First-principles data

Rb3BaBi(P2O7)2 (P21) was studied in r²SCAN, where its bulk modulus equals 36 GPa.
TiSiSb (P4/nmm) was studied in r²SCAN, where its bulk modulus equals 117 GPa.
Within r2SCAN+rVV10, trigonal MnTe6Ti2 (P-3m1, no. 164) is found to have a bulk modulus of 30 GPa.
Within r2SCAN+U, SrFeTeO6 (C2) is found to have a bulk modulus of 99 GPa.